Calculated properties

## Pr2RuI2 in P-3m1
r2SCAN+rVV10 results
formation energy from the elements: -0.86 eV/atom

## CdP2Se3 in P3, (0001) surface
DFT-r2SCAN results
γ_surf: 0.01 J m-2